compound & symmetry & system & experimental value & method & calculated minimum direct band gap [eV] \\
\hline
K$_2$TaNbO$_6$ & P4/mmm, No. 123 & +1% biaxial strain in the (110) plane, other dimensions held & - & rSCAN & 2.303 \\
KBiTi2O6 & P4/mmm & - & K0.5Bi0.5TiO3 (alloy, P4mm): optical gap 3.01 eV (ceramic, direct, UV-visible) & PBE0 & 4.400 \\
H$_2$O & P4$_2$nm, No. 102 & - & H2O (ice, P63/mmc): optical gap 7.4 eV (ultraviolet absorption edge) & GW (G0W0@PBE) & 9.069 \\
BaCaZr2O6 & Amm2 & on the lattice of BaSrZr2O6 & - & HSE06@PBE & 5.629 \\
diamond-cubic Ge & - & - & - & HSEsol & 0.257 \\
Bi3SbSe3Te3 & Pm & - & - & HSE03 & 0.611 \\
ordered WS$_{1.5}$Se$_{0.5}$ & - & 2D form, +1% uniaxial strain along a shortest lattice vector & - & PBE0@PBE & 3.050 \\
Cs6OCl4 & R-3c & - & - & LDA & 2.103 \\
Mg2SnGeO6 & R3 & - & - & B3LYP+D3(BJ) & 5.074 \\
GeSc$_2$Se$_2$Te$_2$ & I-4m2, No. 119 & +1.6% biaxial strain in the (001) plane & - & HSEsol & 1.050 \\
AlB$_2$Sb$_3$ & Amm2, No. 38 & - & - & rVV10 & 0.518 \\
Cs$_4$HfSnCl$_{12}$ & R-3m, No. 166 & +3% biaxial strain in the (10-10) plane, other dimensions held & - & HSE06@PBE & 4.366 \\